With r2SCAN+U, we obtain for FeGaRh2O6 (space group Pmmn) a formation energy per atom of -1.43 eV atom⁻¹. With DFT (r2SCAN), we obtain for the (111) surface of TlTe (space group Fm-3m) a surface energy of 0.25 J/m2. With DFT (r2SCAN), we obtain for GaSc4Ge3O4 (space group No. 115) a B0 of 105 GPa. Calculations on the (001) surface of Tm3S4 (space group Pmmm) with r2SCAN+rVV10 yield a surface energy of 0.76 J/m2. With DFT (r2SCAN), we obtain for SnGe2O6 (space group P321) a net magnetization of 0.00 μB/atom. With DFT (r2SCAN), we obtain for AlBe8RuCoSi (space group No. 160) a crystallographic density Dx of 4.50 g/cm3, an energy relative to competing phases of -5 meV atom⁻¹ and an E_coh of 4.50 eV atom⁻¹. With DFT (r2SCAN), we obtain for Sc15ZnN16 (space group No. 229) a B0 of 210 GPa. Calculations on CaV2O4 (space group C2221) with r2SCAN+U yield a B0 of 183 GPa. Calculations on Al6Au5HgMg11LiO24 (space group No. 2) with an independent-particle absorption spectrum (r2SCAN, shifted to HSE06's gap) yield a calculated blueshift of the optical absorption onset from the electronic band gap of 0.07 eV, a birefringence (λ = 589 nm) of 0.439 and a n at 589 nm of 2.40. With DFT (r2SCAN), we obtain for ScDySb2 (space group No. 166) a minimum over directions of the r2SCAN phonon-limited resistivity ρ at 300 K of 18.85 μΩ-cm, a resistivity anisotropy ρ_max/ρ_min (r2SCAN) of 1.02, an electrical resistivity due to phonon scattering at 77 K, calculated with Ziman's formula and the r2SCAN functional of 2.95 μΩ-cm, a r2SCAN relative temperature coefficient of the electron-phonon resistivity, d(ln ρ)/dT, at 300 K of 0.362 % per K, a Drude mean free time of electrons at 300 K from the r2SCAN functional of 40.7 fs and a Drude plasma frequency calculated with r2SCAN of 2.51 eV. Calculations on Li2HfC3N6 (space group No. 167) with r2SCANh yield a formation energy per atom of -0.72 eV atom⁻¹. Calculations on trifluorosulfonium tetrafluoroborate ((SF3)(BF4)) (space group No. 160) with r2SCAN+rVV10 yield a crystallographic density Dx of 2.33 g/cm3, an energy relative to competing phases of 15 meV atom⁻¹ and an E_coh of 4.07 eV atom⁻¹.